Computed values

| crystal | symmetry | case | theory | density of states within about 0.2 eV of the Fermi energy [states/eV per atom] |
|---|---|---|---|---|
| tetragonal Si2C(100) surface | I-4m2, no. 119 | 4.9 Å slab | r2SCAN+rVV10 | 0.272 |
| YCu4P2 | P42/mnm | (001) surface, 3.7 Å film | r²SCAN | 0.414 |